First-principles data

PET-OMat-S (machine-learned potential) gives ErZrBi (space group P4/nmm) a lowest q = 0 optical phonon frequency ν_opt (minus sign if imaginary) of 53.35 cm⁻¹.
PET-OMat-S (machine-learned potential) predicts that BiCu3 (space group Pmmn, orthorhombic) has a lowest q = 0 optical phonon frequency ν_opt (minus sign if imaginary) of 58.00 cm⁻¹.
MACE-MPA-0 (machine-learned potential) gives Nb3O6Pb (space group P6_322, hexagonal) a lowest q = 0 optical phonon frequency ν_opt (minus sign if imaginary) of 31.61 cm⁻¹.
PET-OMAD-S (machine-learned potential) gives LaWO4 (space group Cmmm) (remark: doubtful: it relaxed to a cell whose proportions differ from the given one's by over 8%) a lowest q = 0 optical phonon frequency ν_opt (minus sign if imaginary) of -29.53 cm⁻¹.
SevenNet-l3i5 (machine-learned potential) predicts that ordered In0.25Al0.75As0.75Sb0.25 (space group Amm2, orthorhombic) has a lowest q = 0 optical phonon frequency ν_opt (minus sign if imaginary) of 52.43 cm⁻¹.
DFT-PBEsol predicts that IrPd5Si3 (space group I-4m2, tetragonal) has a lowest q = 0 optical phonon frequency ν_opt (minus sign if imaginary) of 82.71 cm⁻¹.
SevenNet-0 (machine-learned potential) gives Bi2NbO6Sr (space group R3, rhombohedral) (remark: doubtful: it relaxed to a cell whose proportions differ from the given one's by over 8%) a lowest q = 0 optical phonon frequency ν_opt (minus sign if imaginary) of 54.08 cm⁻¹.
PET-MAD-S 1.6 (machine-learned potential) gives CuTiW2 (space group P4mm, tetragonal) a lowest q = 0 optical phonon frequency ν_opt (minus sign if imaginary) of 129.5 cm⁻¹.
MACE-MPA-0 (machine-learned potential) gives Al7MgSr2 (space group P-4m2, tetragonal) a lowest q = 0 optical phonon frequency ν_opt (minus sign if imaginary) of 66.91 cm⁻¹.
BLYP predicts that Br6SnZn (space group R-3, rhombohedral) has a lowest q = 0 optical phonon frequency ν_opt (minus sign if imaginary) of 21.97 cm⁻¹.
SevenNet-l3i5 (machine-learned potential) predicts that Mn3Sb2V3 (space group R32, rhombohedral) has a lowest q = 0 optical phonon frequency ν_opt (minus sign if imaginary) of 74.96 cm⁻¹.
HSE12 predicts that Cu4Si (space group I4/m, tetragonal) has a lowest q = 0 optical phonon frequency ν_opt (minus sign if imaginary) of 119.3 cm⁻¹.